First-principles data

When Zr2Sc2O7(110) in C2/m, monoclinic (10.6 Å film) is calculated with hybrid DFT (HSE06) (remark: doubtful: the cells may differ in a second way, such as a distortion that only some of them made, so their differences needn't come from the stated change), the computed band gap is 5.56 eV. We ran DFT (r2SCAN) on As substituting for C (next to 1 Si) in SnSi4C3Ge2 in P3m1 (1 in 9) and found that its density of states within about 0.4 eV of the Fermi level is 0.166 states/eV per atom. When Ag3Au7 in C2/m, monoclinic is calculated with DFT (r2SCAN), the lattice constant a is 14.94 Å, the lattice constant b is 4.039 Å, the lattice constant c is 5.886 Å and the β of the conventional cell is 101.0 °. We ran hybrid DFT (HSE06) on a 2D sheet of InGeS3 and found that its ionization energy is 6.90 eV.